Computed values

crystal & space group & case & functional & mean lateral strain ε_lat [%] \\
\hline
CaOsO₃ & No. 140 & +1.5% uniaxial strain parallel to [110] & PBE & -0.370 \\
Cu₂InScO₄ & No. 162 & +3% uniaxial strain parallel to [0001] & PBE & -1.127 \\
PtGe3Se3Te & P4/mmm & +1% uniaxial strain along [110] & r2SCAN & -0.320 \\
Ba₃In₂O₆ & No. 139 & +1.2% uniaxial strain parallel to [001] & PBEsol & -0.282 \\
HfTaN₂ & No. 187 & +1.5% uniaxial strain parallel to [0001] & PBEsol & -0.321 \\
trigonal Se & No. 154 & -0.8% uniaxial strain parallel to [112̄0] & PBE+D3(BJ) & 0.182 \\
ZrTaNb₂N₄ & No. 187 & +3% uniaxial strain parallel to [0001] & r2SCAN & -0.539 \\
InGaNAs & No. 156 & +2.4% uniaxial strain parallel to [0001] & PBEsol & -0.521 \\